cubic magnesium yttrium nitride Mg2Y6N [Fm-3m] / r²SCAN (remark: without LO-TO splitting) / highest phonon wavenumber at q = 0 (without LO–TO splitting): 326 cm-1
AgInS2 [P3m1] / PBEsol (remark: without LO-TO splitting) / highest phonon wavenumber at q = 0 (without LO–TO splitting): 317 cm-1
monoclinic YbHOSe [P21/m] / PBEsol (remark: without LO-TO splitting) / highest phonon wavenumber at q = 0 (without LO–TO splitting): 3416 cm-1
monoclinic SnGeSi4N8 [Pm] / PBEsol (remark: without LO-TO splitting) / highest phonon wavenumber at q = 0 (without LO–TO splitting): 1053 cm-1
monoclinic Co-Ru-Pd compound Co2RuPd [P21/m] / PBEsol (remark: without LO-TO splitting) / highest phonon wavenumber at q = 0 (without LO–TO splitting): 263 cm-1
hexagonal Ta5BSn3 [P63/mcm] / SevenNet-0 (machine-learned potential) (remark: without LO-TO splitting) / highest phonon wavenumber at q = 0 (without LO–TO splitting): 393 cm-1
monoclinic Ca2SiSe4 [P21/m] / MACE-MPA-0+D3(BJ) (machine-learned potential) (remark: without LO-TO splitting) / highest phonon wavenumber at q = 0 (without LO–TO splitting): 446 cm-1
orthorhombic titanium oxide TiO3 [Cmcm] / GFN1-xTB (tight binding) (remark: without LO-TO splitting) / highest phonon wavenumber at q = 0 (without LO–TO splitting): 1239 cm-1
tetragonal barium indium oxide BaIn2O4 [I4/mmm] / MACE-MPA-0+D3(BJ) (machine-learned potential) (remark: without LO-TO splitting) / highest phonon wavenumber at q = 0 (without LO–TO splitting): 648 cm-1
orthorhombic Ag-Cu compound AgCu3 [Pmmn] / PBEsol (remark: without LO-TO splitting) / highest phonon wavenumber at q = 0 (without LO–TO splitting): 249 cm-1
trigonal Ta-W-Al compound TaWAl10 [P312] / EAM (force field) (remark: without LO-TO splitting) / highest phonon wavenumber at q = 0 (without LO–TO splitting): 285 cm-1
M-Nb2O5 [I4/mmm] / PBEsol (remark: without LO-TO splitting) / highest phonon wavenumber at q = 0 (without LO–TO splitting): 999 cm-1 [experiment: Nb2O5 (H, P2/m): highest zone-centre phonon 995 cm⁻¹ (298 K)]
tetragonal La4SbS7 [P-4m2] / SevenNet-0 (machine-learned potential) (remark: without LO-TO splitting) / highest phonon wavenumber at q = 0 (without LO–TO splitting): 263 cm-1
hexagonal GeC [P63/mmc], -2.4% strain applied along the [0001] axis / LDA (remark: without LO-TO splitting) / highest phonon wavenumber at q = 0 (without LO–TO splitting): 893 cm-1
trigonal lanthanum titanium niobium oxide LaTiNbO6 [P-31c] / PBEsol (remark: without LO-TO splitting) / highest phonon wavenumber at q = 0 (without LO–TO splitting): 723 cm-1
YNi2O6 [P-31m] / PET-OMat-S (machine-learned potential) (remark: without LO-TO splitting) / highest phonon wavenumber at q = 0 (without LO–TO splitting): 665 cm-1
monoclinic RbAsBr4 [C2] / PBEsol (remark: without LO-TO splitting) / highest phonon wavenumber at q = 0 (without LO–TO splitting): 253 cm-1
trigonal titanium scandium nitride Ti6Sc2N [P-3m1] / HSE06 (remark: without LO-TO splitting) / highest phonon wavenumber at q = 0 (without LO–TO splitting): 583 cm-1
orthorhombic barium yttrium sodium telluride BaYNaTe3 [Cmcm] / PET-OMAD-S (machine-learned potential) (remark: without LO-TO splitting) / highest phonon wavenumber at q = 0 (without LO–TO splitting): 234 cm-1
tetragonal Ga3Al2P2Sb3 [I-4m2] / MACE-MPA-0 (machine-learned potential) (remark: without LO-TO splitting) / highest phonon wavenumber at q = 0 (without LO–TO splitting): 373 cm-1
C3H9ISn [P21/m] / rVV10 (remark: without LO-TO splitting) / highest phonon wavenumber at q = 0 (without LO–TO splitting): 3075 cm-1
CdZn3PbO6 [R3m] / SevenNet-l3i5 (machine-learned potential) (remark: without LO-TO splitting) / highest phonon wavenumber at q = 0 (without LO–TO splitting): 508 cm-1
monoclinic LuSc5SiSe3S2 [Cm] / PET-OMat-S (machine-learned potential) (remark: without LO-TO splitting) / highest phonon wavenumber at q = 0 (without LO–TO splitting): 378 cm-1
trigonal rubidium potassium lead antimonide RbKPb2Sb2 [P3m1] / PBEsol (remark: without LO-TO splitting) / highest phonon wavenumber at q = 0 (without LO–TO splitting): 146 cm-1
orthorhombic Ag2SiSeTe2 [Cmc21] / PET-OMat-S+D3(BJ) (machine-learned potential) (remark: without LO-TO splitting) / highest phonon wavenumber at q = 0 (without LO–TO splitting): 387 cm-1
rhombohedral CB4Cl6O [R3m], under 0.5 GPa pressure / MACE-MPA-0+D3(BJ) (machine-learned potential) (remark: doubtful: it relaxed to a cell whose proportions differ from the given one's by over 8%; without LO-TO splitting) / highest phonon wavenumber at q = 0 (without LO–TO splitting): 2130 cm-1
Cd3In [Pm-3m], +1.6% biaxial strain in the (001) plane / SevenNet-l3i5 (machine-learned potential) (remark: without LO-TO splitting) / highest phonon wavenumber at q = 0 (without LO–TO splitting): 78 cm-1
rhombohedral Sc6C3N2 [R-3m] / MACE-MPA-0 (machine-learned potential) (remark: without LO-TO splitting) / highest phonon wavenumber at q = 0 (without LO–TO splitting): 566 cm-1
rhombohedral In3GaTe2Se2 [R3m] / PET-OMat-S+D3(BJ) (machine-learned potential) (remark: without LO-TO splitting) / highest phonon wavenumber at q = 0 (without LO–TO splitting): 239 cm-1
trigonal Cd3ZnSeTe3 [P3m1] / r²SCAN (remark: without LO-TO splitting) / highest phonon wavenumber at q = 0 (without LO–TO splitting): 191 cm-1
cubic Mg-Zr-Ir-In compound MgZrIrIn [F-43m] / optB86b-vdW (remark: without LO-TO splitting) / highest phonon wavenumber at q = 0 (without LO–TO splitting): 290 cm-1
tetragonal Lu-Mg-Sn compound LuMgSn2 [P4/nmm] / PBEsol (remark: without LO-TO splitting) / highest phonon wavenumber at q = 0 (without LO–TO splitting): 270 cm-1